Computed values

Compound	Symmetry	System	Functional	Remark	Result
(001) B1 indium nitride surface	-	4.7 Å thin film	LDA	doubtful	density of states within about 0.2 eV of the Fermi level 0.117 states/eV per atom
AlIn5Sb6	Cm, monoclinic	-	PBE	-	formation energy -0.12 eV per atom
InGaAlAs3	P3m1	-	MACE-MPA-0+D3(BJ) (machine-learned potential)	-	formation energy -0.28 eV per atom
rhombohedral chromium(III) chloride	-	two-dimensional structure, 2 ML	LDA	-	cleavage energy 0.18 J/m²
Hf5Sb4	P63/mcm, hexagonal	Zr-on-Hf substitution (ZrHf) (14-fold site), site fraction 1/20	PBE	-	density of states within about 0.4 eV of the Fermi level 0.581 states/eV per atom
rock-salt KCl	Fm-3m	Se substituting for Cl, 1 in 16	PBEsol	-	net spin moment of the cell 1 μB
rock-salt MgSe	Fm-3m	(001) surface, 13.6 Å film	r2SCAN	-	electron affinity 3.09 eV
Si2CGe	P3m1	(11-20) surface, 3.5 Å film	PBE	-	electron affinity 4.19 eV